1. gaseous Mo(O2CH)2, name: bis(formato)molybdenum: ωB97M-V//ωB97X-D3(BJ) (remark: a ground state's spin is unsure) Mo 5s share of the extra electron's orbital in the rearranged anion 48 %, Mo 4d share of the extra electron's orbital in the rearranged anion 43 %, O 2p share of the extra electron's orbital in the rearranged anion 5 %, root-mean-square radius of the extra electron's orbital in the rearranged anion 1.8 Å